First-principles data

r2SCAN+D3(BJ)-ATM predicts that AlGaP2 (P3m1) has a static permittivity of 10.4.
Experimentally, unstrained GaN (hexagonal, P63mc) has a static permittivity of 9 (298 K). GGA-PBEsol predicts that wurtzite GaN (P63mc) (+1.5% biaxial strain in the (0001) plane, other dimensions held) has a static permittivity of 11.0.
When LiI (Fm-3m) is measured, the static permittivity is 16.904 (300 K). GGA-PBEsol predicts that cubic LiI has a static permittivity of 13.7.
GGA-PBEsol predicts that ordered AlP₀.₂₅As₀.₇₅ (Cm, No. 8) (-1.5% biaxial strain in the (001) plane) has a static permittivity of 11.2.